First-principles data

## ordered Ge0.6Si0.4 (Imm2), Sn_Si defect (site 2 of 4), 1 of 20 replaced
DFT (LDA) results
remark: doubtful: it includes the strain energy of another functional's geometry
substitution energy E_sub: 0.2 eV

## Hf2Nb2WC5 (R3m), B substituting for C (next to 3 Hf and 3 W), 1 in 20
r2SCAN+D3(BJ)-ATM results
substitution energy E_sub: 0.2 eV

## ZnTiN2 (I-42d), P_N defect, 1 of 16 replaced
DFT-PBEsol results
substitution energy E_sub: 2.1 eV

## B5N3P2 (Imm2), Zn substituting for B (next to 4 N), 1 in every 35 substituted
optB86b-vdW results
remark: doubtful: it includes the strain energy of another functional's geometry
substitution energy E_sub: 1.2 eV

## TiNb2Al2 (P4/mbm), Mn_Ti defect, 1 of 6 replaced
DFT-r2SCAN results
substitution energy E_sub: 0.7 eV

## La4SnAsS2 (P2/m), Si substituting for As, 1 in 4
DFT-HSE06 results
substitution energy E_sub: 2.2 eV

## Pb5SnTe6 (P-3m1), Bi substituting for Pb (site 1 of 3), 1 in 15
BEEF-vdW results
remark: doubtful: it includes the strain energy of another functional's geometry
substitution energy E_sub: 1.0 eV

## CuHgF5 (C2/m), Cd substituting for Cu, 1 in 4
PET-OMat-S (machine-learned potential) results
substitution energy E_sub: -1.2 eV

## Ag3Zn2Al6 (R-3m), Mg_Zn defect, 1 of 8 replaced
MACE-MPA-0 (machine-learned potential) results
substitution energy E_sub: 0.0 eV

## cubic antiperovskite Ba3SnO, Br_O defect, 1 of 8 replaced
DFT-r2SCAN results
substitution energy E_sub: 3.4 eV

## Cu4In3AlSe8 (P1), Pb substituting for In (site 1 of 3), 1 in 6
MACE-MPA-0+D3(BJ) (machine-learned potential) results
substitution energy E_sub: 0.9 eV

## ramsdellite-type TiO2, As_O defect (site 1 of 2), 1 of 16 replaced
r2SCAN+D3(BJ)-ATM results
substitution energy E_sub: 7.2 eV

## Cd5STe4 (Cm), P substituting for Te (site 4 of 4), 1 in 12
DFT-r2SCAN results
substitution energy E_sub: 1.7 eV

## HgGa2Se3Te (P1), In substituting for Hg, 1 in 5
WC results
remark: doubtful: it includes the strain energy of another functional's geometry
substitution energy E_sub: 0.4 eV

## SrSn2Te3 (C2/m), Sb_Te defect (site 1 of 2), 1 of 15 replaced
optB88-vdW results
remark: doubtful: the cells may differ in a second way, such as a distortion that only some of them made, so their differences needn't come from the stated change
substitution energy E_sub: 1.3 eV

## Zr4PtGa3 (Pmm2), Au_Pt defect, 1 of 4 replaced
BEEF-vdW results
substitution energy E_sub: 1.2 eV

## Nb3Ir (Pm-3n), Li substituting for Nb, 1 in 24
rev-vdW-DF2 results
remark: doubtful: it includes the strain energy of another functional's geometry
substitution energy E_sub: 1.4 eV

## D022 VAl3, Zn_Al defect (site 2 of 2), 1 of 27 replaced
mBEEF results
remark: doubtful: it includes the strain energy of another functional's geometry
substitution energy E_sub: 0.3 eV

## Au4In5Sn3 (Cm), Al substituting for In (site 3 of 5), 1 in 15
PET-MAD-S 1.6 (machine-learned potential) results
substitution energy E_sub: 0.0 eV

## cinnabar-type HgSe (P3_221), Sn_Hg defect, 1 of 12 replaced
optB88-vdW results
remark: doubtful: it includes the strain energy of another functional's geometry
substitution energy E_sub: -0.3 eV

## Ca3ZnO (R-3m), In substituting for Zn, 1 in 7
DFT-HSE06 results
substitution energy E_sub: -1.1 eV

## TaNb4VC3 (P3m1), Si_C defect (next to 3 Nb and 3 V), 1 of 12 replaced
BEEF-vdW results
substitution energy E_sub: 2.6 eV

## MgScInS4 (Imma), Se_S defect (next to 1 In, 2 Mg and 1 Sc), 1 of 16 replaced
PET-OMat-S (machine-learned potential) results
substitution energy E_sub: 0.4 eV

## Sc4AuZnGa2 (R-3m), Cd_Zn defect, 1 of 4 replaced
DFT-PBEsol results
substitution energy E_sub: 0.2 eV

## Sn2GeSi11 (P1), In_Sn defect (next to 2 Si and 2 Sn), 1 of 4 replaced
DFT-r2SCAN results
substitution energy E_sub: -0.2 eV

## GeSe2 (I-42d), Bi_Se defect, 1 of 32 replaced
r2SCAN+rVV10 results
substitution energy E_sub: 1.2 eV

## Sc2PdAu (P4/mmm), Zr_Sc defect, 1 of 16 replaced
DFT-HSE06 results
substitution energy E_sub: 0.8 eV

## Sn3Pt2S8Se2 (P3m1), Sb substituting for S (site 5 of 8), 1 in 24
TM results
remark: doubtful: it includes the strain energy of another functional's geometry
substitution energy E_sub: 0.8 eV

## AgCuAsO4 (I-4), Pb_Ag defect, 1 of 4 replaced
mBEEF results
remark: doubtful: it includes the strain energy of another functional's geometry
substitution energy E_sub: -1.3 eV

## EuFe4P12 (Im-3), Cr substituting for Fe, 1 in 8
DFT-r2SCAN results
remark: doubtful: it includes the strain energy of another functional's geometry
substitution energy E_sub: 0.4 eV

## D03 Fe3Ga, Al_Ga defect, 1 of 8 replaced
DFT-r2SCAN results
substitution energy E_sub: -0.4 eV

## InGa4As2Sb3 (Cm), P substituting for Sb (next to 4 Ga), 1 in 9
DFT-r2SCAN results
substitution energy E_sub: -0.3 eV